DFT results

## MgB$_{2}$C$_{6}$ (P2$_{1}$/c)
r2SCAN meta-GGA results
shear modulus: 104 GPa
Young's modulus: 255 GPa

## Mg4Fe4Co2AlGe6 (Cmm2)
r2SCAN meta-GGA results
shear modulus: 41 GPa
Young's modulus: 105 GPa

## RuFeMg$_{2}$O$_{6}$ (R3)
r²SCAN+U results
shear modulus: 90 GPa
Young's modulus: 231 GPa

## CuVO3 (R3c)
r2SCAN meta-GGA results
shear modulus: 42 GPa
Young's modulus: 115 GPa